First-principles data

r2SCAN predicts that Li3InH6 [P21/c] has a formation energy of -0.16 eV atom⁻¹. r2SCAN gives CaRh12B6 [R-3m] a formation energy of -0.38 eV atom⁻¹.